We ran DFT-r2SCAN on amorphous 36.4Al2O3·45MgO·18.6Ta2O5 (remark: a learned potential made the glass) and found that its formation energy is -3.027 eV/atom.